When the Ga₂AsP (112) (P-4m2) [zincblende (110)]/CuGaSe₂ (110) (I-42d) interface, coincidence cell 2 is calculated with r2SCAN+rVV10 with HSE06 band edges (remark: not checked against measurements), the valence-band edge of the film above that of the substrate is 0.14 eV and the conduction-band edge of the film above that of the substrate is 0.54 eV.